DFT results

formula & space group & case & theory & remark & effective mass of electrons [m0] \\
\hline
Al$_5$P$_2$As$_2$Sb & #160 & - & GGA-PBE & - & 0.34 \\
Mg5HgS3Te3 & P3m1 & - & r2SCAN meta-GGA & - & 0.23 \\
InSbSe$_3$ & #160 & ε$_{biax}$ = -1.5% in the (0001) plane & PBEsol+D3 & doubtful & 0.20 \\
ScLuAl$_2$O$_6$ (scandium lutetium aluminum oxide) & #164 & - & DFT-LDA & - & 0.43 \\